Computed values

crystal, symmetry, theory, r²SCAN energy gap without spin-orbit interaction [eV]
C26H29HgNO3, P1, r2SCAN, 3.07
KTlAg2I4, I222, r2SCAN, 2.20
CaRh2O4, Fd-3m, r2SCAN, 1.62
La2NIBr2, C2/m, r2SCAN, 2.08
KSnCl3, R3c, r2SCAN, 3.75
HgScNpO6, P312, r2SCAN, 1.10
Mg2Si2As3P, C2, r2SCAN, 1.53
WMo2Se2S4, P-6m2, r2SCAN, 0.74
Cs2Be3Se4, Ibam, r2SCAN, 3.12
Rb2BaSrCl6, P21/c, r2SCAN, 6.05
Cs2Sn2O3, Pnma, r2SCAN, 2.90
Ti3GeO8, C222, r2SCAN, 2.78
Se2S, C2, r2SCAN, 1.47
Ba2HCl2F, P4/nmm, r2SCAN, 4.13
Cs4Mg2PbSn, Amm2, r2SCAN, 0.49
NaSbBr2F4, P42/m, r2SCAN, 3.03